Computed values

MS-PBEl predicts that a (11-20)-oriented GaAl3BAs5 surface [R3m] (5.8-Å-thick slab) (remark: doubtful: it includes the strain energy of another functional's geometry) has a surface energy of 0.60 J/m2.